crystal, space group, theory, states at the Fermi level [per eV per atom]
tetragonal Fe₂Ni₉Zn, P4/mmm, r2SCAN meta-GGA, 0.46
orthorhombic TiSe₅, Cmcm, r²SCAN+rVV10, 0.008
La4S7, I-42m, r2SCAN meta-GGA, 0.091
Zr2ZnN, P63/mmc, r2SCAN meta-GGA, 0.38
trigonal LaAgAu₂Al₂, P-3m1, r2SCAN meta-GGA, 0.46
tetragonal Sc₂RuCu, P4/mmm, r2SCAN meta-GGA, 0.60
monoclinic LaTa₂O₆, C2/m, r2SCAN meta-GGA, 0.064
Lu8Te, P-62m, r2SCAN meta-GGA, 0.84
cubic TiWMn₂, Fm-3m, r2SCAN meta-GGA, 0.25
Mg8InGa5, I-4, r2SCAN meta-GGA, 0.47
rhombohedral CrTiN₂, R-3m, r2SCAN meta-GGA, 0.25
tetragonal La₂ScRh₄As₃, P-4m2, r2SCAN meta-GGA, 0.60